{"compound": "K₃RbH₄", "space_group": "Pm3̄m, cubic", "method": "B3LYP", "remark": "doubtful: it includes the strain energy of another functional's geometry", "formation energy referenced to the Fm3̄m phases of RbH and KH [meV/atom]": 7.589}
{"compound": "KRbH2", "space_group": "P4/mmm", "method": "PET-OMAD-S (machine-learned potential)", "formation energy referenced to the Fm3̄m phases of RbH and KH [meV/atom]": 8.047}